First-principles data

crystal  system  functional  remark  Hf 4f7/2 binding energy (referenced to the vacuum level of the adsorbate-free surface, calibrated to one measured line) [eV]
bare (-111) surface of monoclinic HfO<sub>2</sub>  surface Hf atom (bonded to 6 O, and to Cl of the adsorbate; 1.3 Å below the adsorbate-free surface's top heavy atom; one of 2 alike) beside reacted Cl2 (split into Cl (on O) and Cl (on Hf)), surface concentration Γ = 0.76 nm⁻²  PBEsol ΔSCF on r²SCAN+rVV10 geometries  its lab check passed, but had no case like this; its calibration, in a metal, may not carry over; other products may be lower; less sure for a transition metal in a compound  21.38